Calculated properties

| Formula | Symmetry | Functional | Contrast of the mask's dense lines [%] | Mask's difference in best focus between two pitches [nm] |
|---|---|---|---|---|
| tetragonal Hg2Ca3Se3 | P4/mmm, No. 123 | Meep, on r2SCAN+rVV10 | 98.6 | 5.7 |
| tetragonal Ru4BaB4 | P42/n, No. 86 | Meep, on r2SCAN | 95.4 | 7.7 |
| rhombohedral BiLa7P3S3 | R3, No. 146 | Meep, on r2SCAN | 97.1 | 5.9 |
| MnNiSn | F-43m | Meep, on r2SCAN | 93.7 | 11.3 |
| monoclinic MoGaO2 | P2/c, No. 13 | Meep, on r2SCAN | 100 | 13.8 |
| tetragonal Nb3Ge | P42/n, No. 86 | Meep, on r2SCAN | 93.0 | 8.0 |
| orthorhombic FeW2B2 | Immm, No. 71 | Meep, on r2SCAN | 94.9 | 5.5 |
| ThPtBi | F-43m | Meep, on r2SCAN+rVV10 | 93.4 | 8.1 |
| tetragonal Nb20Bi4O13 | P4/mmm, No. 123 | Meep, on r2SCAN | 93.5 | 8.5 |
| half-Heusler LuPtBi | F-43m | Meep, on r2SCAN+rVV10 | 92.7 | 6.5 |
| PaAu2Sn | P63/mmc | Meep, on r2SCAN | 94.2 | 8.5 |
| ZnHf4Se8 | Pmma | Meep, on r2SCAN | 97.4 | 5.1 |
| Mo2IrB2 | Pnnm | Meep, on r2SCAN | 93.9 | 6.3 |
| monoclinic Au3HfSc2 | P21/m, No. 11 | Meep, on r2SCAN | 97.2 | 5.7 |
| orthorhombic TaTiB2 | Pmmm, No. 47 | Meep, on r2SCAN | 95.2 | 5.9 |
| tetragonal In6ZnHg2P5S4 | I-4m2, No. 119 | Meep, on r2SCAN+rVV10 | 94.3 | 7.5 |
| monoclinic Sn2AgSb3 | Cc, No. 9 | Meep, on r2SCAN+rVV10 | 93.0 | 14.7 |
| orthorhombic W2ScB4 | Immm, No. 71 | Meep, on r2SCAN | 94.4 | 6.7 |
| cubic ZnPt2Ti | Fm-3m, No. 225 | Meep, on r2SCAN | 92.7 | 10.7 |
| tetragonal Bi2RhNbHf4 | I4/mcm, No. 140 | Meep, on r2SCAN | 93.5 | 6.2 |
| ThCr2Si2-type Ir2LaSi2 | - | Meep, on r2SCAN | 95.9 | 6.1 |
| cubic NiP2 | - | Meep, on r2SCAN | 93.5 | 10.7 |
| hexagonal AgOs3Re2 | P-6m2, No. 187 | Meep, on r2SCAN+rVV10 | 91.4 | 11.2 |
| tetragonal Al4IrBaSi2 | P4/mmm, No. 123 | Meep, on r2SCAN | 92.5 | 11.1 |